Computed values

r²SCAN+D4 run on Sb₂SeTe₂ in R3̄m, two-dimensional crystal, 3 monolayers (remark: doubtful) finished: electron affinity = 4.1 eV
MACE-MPA-0 (machine-learned potential) run on PdBaF₄ in I4/mcm, neutral Ba vacancy, 24-atom simulation cell, with respect to the elemental phases finished: formation energy = 9.6 eV
HSE run on ordered Zn₀.₅Cd₀.₂₅Hg₀.₂₅Se in P4̄2m (remark: doubtful: it includes the strain energy of another functional's geometry) finished: energy of mixing from Zn3CdSe4 and CdHg3Se4 in the P-43m structure = 4.929 meV/atom
GGA-PBEsol run on MoSTe, neutral Te-on-S antisite in a sheet, 36-atom cell (remark: doubtful) finished: electron affinity = 3.4 eV
LDA run on HfSnGe₂(112̄0) slab in R3m, d_slab = 8.7 Å (remark: doubtful: the cells may differ in a second way, such as a distortion that only some of them made, so their differences needn't come from the stated change) finished: density of states within about 0.2 eV of the Fermi level = 0.623 states/eV per atom
GGA-PBEsol run on zinc-blende BeSe in F4̄3m finished: theoretical band gap = 2.5 eV; vs measured: band gap 4.2 eV
GGA-PBEsol run on infinite-layer CuCaO₂, neutral Ca vacancy, calculated in a cell of 32 atoms finished: density of states within about 0.4 eV of the Fermi level = 0.329 states/eV per atom
r²SCAN run on ordered Zr₀.₅Ti₀.₅O₂(100) slab in C2/m, d_slab = 10.1 Å finished: electron affinity = 3.8 eV
r²SCAN run on GaSc₂N₃(100) slab in Cmc2₁, d_slab = 5.4 Å finished: theoretical band gap = 1.4 eV
GGA-PBEsol run on ordered In₀.₄Al₀.₆As₀.₄P₀.₆ in Cm finished: mean electron effective mass = 0.33 m_e
PW91 run on Hf₂N₂O(101) slab in I4/mmm, d_slab = 3.7 Å finished: theoretical smallest direct gap = 3.358 eV
HSE run on Na3AlP2 in Ibam, Te substituting for P, 6.25% Te (remark: doubtful) finished: net spin moment of the cell = 1 μB
GGA-PBE run on ordered CaBe₂As₀.₅P₁.₅ in Cm (remark: doubtful) finished: mean electron effective mass = 0.48 m_e
GGA-PBEsol run on SnMgCS in R3m finished: lattice constant a = 3.784 Å, lattice constant c = 19.48 Å, density = 3.859 g/cm³, mean distance to the nearest neighbour = 2.212 Å, shortest distance between two atoms = 2.007 Å
PBE+D3(BJ) run on KSbO3 in R-3, (11-20) surface, 11.0 Å film finished: theoretical smallest direct gap = 2.204 eV
GGA-PBE run on Fe₂CsSiAs(100) slab in I4mm, d_slab = 7.3 Å finished: net magnetic moment = 0.7 μB/atom
r²SCAN run on AuCsO in I4/mmm, substitutional F on the O site, doped with 25% fluorine finished: lattice constant c = 6.139 Å, mean distance from the doped site to its 2 nearest neighbours = 2.755 Å, change in volume per atom = 3.520 %
PW91 run on ordered Ge₀.₅SiSn₀.₅C in P3m1, neutral Ge vacancy, calculated in a cell of 24 atoms finished: density of states within about 0.4 eV of the Fermi level = 0.191 states/eV per atom
GGA-PBEsol run on Ba₂P(101̄1) slab in R3̄m, d_slab = 3.9 Å finished: mean distance to the nearest neighbour = 3.025 Å, distance between the film's outermost nuclei = 1.086 Å, shortest distance between two atoms = 3.025 Å
GGA-PBEsol run on pyrite-type CdS2 in Pa-3 finished: theoretical band gap = 1.1 eV
GGA-PBE run on HfNbCN in R3m, (11-20) surface, 7.9 Å film (remark: doubtful: it includes the strain energy of another functional's geometry) finished: surface energy = 3.0 J/m2
GGA-PBE run on SnGeSi in P3m1 finished: lattice constant a = 4.224 Å, lattice constant c = 20.64 Å
GGA-PBEsol run on NaKSe(110) slab in F4̄3m, d_slab = 7.7 Å finished: theoretical smallest direct gap = 1.880 eV
LDA run on WC-type MoN(112̄0) slab, d_slab = 7.1 Å finished: density of states within about 0.2 eV of the Fermi level = 0.650 states/eV per atom
GGA-PBE run on ordered Sc₀.₅In₀.₅N(010) slab in C2/m, d_slab = 4.9 Å finished: work function = 4.1 eV
optB88-vdW run on Ba₂OS in R3̄m finished: theoretical widest gap near the Fermi level = 2.014 eV, theoretical gap between filled and empty levels = 2.014 eV
rev-vdW-DF2 run on Ge₂PBr in Pmn2₁ finished: lattice constant a = 3.766 Å, lattice constant b = 11.00 Å, lattice constant c = 4.523 Å, density = 4.539 g/cm³, mean distance to the nearest neighbour = 2.501 Å, mean spacing of the layers = 11.00 Å
LAK run on GaN, (110) film, about 8 Å thick, with In for the outermost Ga finished: electron affinity = 4.5 eV
GGA-PBEsol run on KNaLi2Te2 in Pmma, (110) surface, 4.6 Å film finished: surface energy = 0.3 J/m2
LDA run on alpha-MoO₃, two-dimensional crystal, layer number N = 1 finished: electron affinity = 7.0 eV; vs measured: MoO3 (Pnma): electron affinity 6.4 eV
r²SCAN+D3(BJ) run on ZnPS3 in C2/m finished: mean spacing of the layers = 6.423 Å
GGA-PBEsol run on MgZn5O6 in P3m1, N substituting for O (site 2 of 6), 1 in 18 finished: lattice constant a = 3.239 Å, lattice constant c = 15.64 Å, mean distance from the doped site to its 4 nearest neighbours = 1.929 Å, change in volume per atom = -0.111 %